Computed values

When the S(O)–S(O) pair in baddeleyite-type HfO₂ is calculated with hybrid DFT (HSE06) (remark: a level of S_O–S_O may be missing), the metastable E(+2/+1) - E_VBM is 2.66 eV, the metastable E_CBM - E(+2/+1) is 3.03 eV, the metastable E(+1/0) - E_VBM is 2.26 eV and the metastable E_CBM - E(+1/0) is 3.43 eV.